DFT results

## TaP (space group I4₁md, no. 109), (001)-plane biaxial strain: +1.6%
LDA results
energy relative to the unstrained structure: 10.11 meV per atom
mean in-plane stress (negative in compression): 6.636 GPa